Computed values

Q: What does DFT (r2SCAN) give for the (101̄1) facet of Nb₇Co₆ mu phase?
A: The surface energy is 2.70 J/m^2.